First-principles data

formula & case & theory & net unpaired spin on all nitrogen atoms combined [electrons] & net unpaired spin on all oxygen atoms combined [electrons] & net unpaired spin on all silicon atoms combined [electrons] \\
\hline
beta-Si$_{3}$N$_{4}$ & O$_\text{N}$-Si$_\text{N}$ associate, q = -1, S = 1/2, 3-fold and 3-fold coordinated N sites with mean Si–N distances of 1.74 and 1.74 Å, approximate C1 symmetry & DD-PBE0 on HSE06 geometries & 0.20 & 0.07 & 0.73 \\